GaN (gallium nitride), Ga-on-N antisite defect (Ga_N), charge 0, spin 1, about C3v symmetry, nucleus: Ga with 4 N at 1.95 to 1.96 Å, 3.73 Å from the atom with the most spin, mean of 3 alike
functional: PBEsol on HSE06 geometries
quadrupole coupling eQVzz/h of ⁶⁹Ga: 3.51 MHz
net spin on the atom (in its Voronoi cell): 0.001 electrons